DFT results

Crystal	Symmetry	Theory	HSE06 band gap [eV]
rhombohedral CsGeCl3	R3m	hybrid DFT (HSE06)	2.80